DFT (r2SCAN) gives F on the N site (FN) (next to 3 Mo and 2 Zr) in MoN2Zr (space group No. 187) (sublattice concentration 1/16) an electronic DOS in a window of about ±0.4 eV centered on the Fermi energy of 0.404 states/eV per atom.
DFT (r2SCAN) predicts that the Hg2SeTe(110) surface (space group No. 31) (slab thickness = 12.0 Å) (remark: doubtful: the cells may differ in a second way, such as a distortion that only some of them made, so their differences needn't come from the stated change) has an EA of 4.2 eV.
DFT-PBEsol gives Fe on the Si site (FeSi) (site 4 of 4) in SiO2 (silicon(IV) oxide) (space group No. 1) (sublattice concentration 1/8) an energy of substitution of 6.4 eV.
DFT-PBEsol gives W on the vanadium site (W_V) (4-fold site) in MgO10V4 (space group No. 2) (sublattice concentration 1/8) an electronic DOS in a window of about ±0.4 eV centered on the Fermi energy of 0.312 states/eV per atom, a degree of spin polarisation around E_F of 83.37 %, a net μ_spin per cell of 5 μB and a largest on-site spin moment of 0.946 μB.
PET-OMAD-S (machine-learned potential) predicts that Al4GaN5 (space group No. 71) has a lowest optical phonon frequency at Γ (imaginary shown as negative) of 167.7 cm^-1.
DFT-PBEsol predicts that a neutral W-on-Al antisite (site 2 of 4) in WMoPtAl9 (space group P312) (36-atom cell) has an electronic DOS in a window of about ±0.4 eV centered on the Fermi energy of 0.497 states/eV per atom.
hybrid DFT (HSE06) gives Sb on the Cu site (SbCu) in cupric molybdate-III (sublattice concentration 1/4) (remark: not the ground state; doubtful: it includes the strain energy of another functional's geometry) an energy of substitution of 0.7 eV.
DFT (r2SCAN) predicts that a neutral Hf vacancy in Hf3Ti2Pt3 (space group P63/mcm) (32-atom cell) has an average nearest-neighbor outward relaxation at the defect site of 0.042 Å and a largest displacement magnitude among host-lattice atoms of 0.104 Å.
DFT-PBEsol predicts that Te on the S site (TeS) in CLiNS (space group No. 62) (sublattice concentration 1/16) (remark: doubtful: the cell isn't fully relaxed) has an energy of substitution of 1.5 eV.
MACE-MPA-0 (machine-learned potential) gives a neutral Ti vacancy (site 3 of 3) in Ti7TaC4 (space group R3m) (24-atom cell, from the pure elements) an E_form of 4.1 eV.
r²SCAN+rVV10+SOC predicts that a neutral Ga vacancy (VGa) (site 5 of 8) in Ga8P5Sb3 (space group No. 6) (relative to the pure elements, supercell of 32 atoms) (remark: doubtful: it includes the strain energy of another functional's geometry) has an E_form of 3.4 eV.
hybrid DFT (HSE06) gives the Br5InK4(001) surface (space group No. 87) (slab thickness = 13.1 Å) an E_surf of 0.1 J m⁻².